Simulation summary

crystal	space group	case	method	remark	result
Ga3AlP4	P-43m	Nb on Ga's site, an ordered alloy	r2SCAN with HSE06 band edges	such peaks were too low in GaN	peak emission energy Eem for electron capture at charge +1 (if radiative) 1.42 eV
tetragonal lead titanate	-	phosphorus-for-oxygen substitution, Wyckoff 2c, CN = 2 (Ti), d_avg = 1.97 Å	r2SCAN with HSE06 band edges	such peaks were too low in GaN; this method missed its lab check on levels	peak emission energy Eem for electron capture at charge 0 (if radiative) 1.11 eV
rhombohedral barium titanate	-	ruthenium in an interstitial position	r2SCAN with HSE06 band edges	a lower state may be missing; a charge may not be stable; such peaks were too low in GaN	emission peak energy for radiative hole capture in charge state +2 1.21 eV
Al8SbAs7	F-43m	interstitial F, an ordered alloy	r2SCAN with HSE06 band edges	a lower state may be missing; such peaks were too low in GaN	peak emission energy Eem for electron capture at charge 0 (if radiative) 1.37 eV
cubic strontium titanate	Pm-3m, No. 221	cerium-for-strontium substitution	r2SCAN with HSE06 band edges	such peaks were too low in GaN; not checked against measurements	emission peak energy for radiative hole capture in charge state +1 1.17 eV
rutile magnesium fluoride	-	rhodium-for-magnesium substitution	r2SCAN with HSE06 band edges	such peaks were too low in GaN	peak emission energy Eem for electron capture at charge +1 (if radiative) 2.80 eV
cubic boron arsenide	F-43m, No. 216	calcium-for-boron substitution	r2SCAN with HSE06 band edges	such peaks were too low in GaN; this method missed its lab check on levels	peak emission energy Eem for electron capture at charge 0 (if radiative) 0.76 eV